DFT results

[PET-OMAD-S (machine-learned potential)] monoclinic InGaAl4Sb6 (Cm): bulk modulus K = 50 GPa
[MACE-MPA-0 (machine-learned potential)] monoclinic ordered Ge3.5Si1.5C3 (Cm): bulk modulus K = 134 GPa
[MACE-MPA-0 (machine-learned potential)] monoclinic V2CuGa (P2_1/m): bulk modulus K = 131 GPa
[DFT-PBEsol] trigonal Cs2ThI6 (P-3m1): bulk modulus K = 10 GPa
[PET-MAD-S 1.6 (machine-learned potential)] hexagonal W2MoN3 (P-6m2): bulk modulus K = 320 GPa
[EAM (force field)] Fe2Co3Pt3Ni4 (P-1): bulk modulus K = 189 GPa
[DFT-PBEsol] monoclinic SrV2O6 (C2/m) (remark: doubtful: two programs disagree under PBEsol): bulk modulus K = 79 GPa
[DFT-HSE06] tetragonal La2SnPbO2 (P4mm): bulk modulus K = 63 GPa
[PET-MAD-S 1.6 (machine-learned potential)] orthorhombic Sc3Au3Zn2Sn (Amm2): bulk modulus K = 98 GPa
[PET-OMat-S+D3(BJ) (machine-learned potential)] orthorhombic Ca2MgSbBi (Cmc2_1): bulk modulus K = 36 GPa
[SevenNet-l3i5 (machine-learned potential)] tetragonal Zr2Rh2Ag (P4/mbm): bulk modulus K = 135 GPa
[MACE-MPA-0 (machine-learned potential)] monoclinic FeIr2 (C2/m) (remark: not the ground state): bulk modulus K = 255 GPa
[SevenNet-0 (machine-learned potential)] tetragonal Mn2NiAl3 (P4/mmm): bulk modulus K = 143 GPa
[DFT-PBEsol] monoclinic RbAlS2 (C2): bulk modulus K = 16 GPa
[DFT-PBEsol] tetragonal Co8LiZn3Ge4 (I4/mmm): bulk modulus K = 177 GPa
[MACE-MPA-0 (machine-learned potential)] Hf3Ti2NbCoSb2 (Amm2): bulk modulus K = 142 GPa
[SevenNet-0 (machine-learned potential)] tetragonal Ti2NbGe2 (P4/mbm): bulk modulus K = 137 GPa
[DFT-PBEsol] tetragonal Mg5Sc3 (I4/mmm): bulk modulus K = 48 GPa
[DFT-PBEsol] MgCuAgI4 (I-4): bulk modulus K = 17 GPa
[DFT-r2SCAN] monoclinic Zr6C3N (C2): bulk modulus K = 170 GPa
[PET-OMat-S (machine-learned potential)] Ti13Ni2 (P-1): bulk modulus K = 110 GPa
[DFT-PBEsol] orthorhombic LiH3Si2O6 (Fdd2): bulk modulus K = 36 GPa
[rVV10] CoAlCl6 (C2): bulk modulus K = 27 GPa
[DFT-PBEsol] trigonal MgCd3Zn2S6 (P31m): bulk modulus K = 65 GPa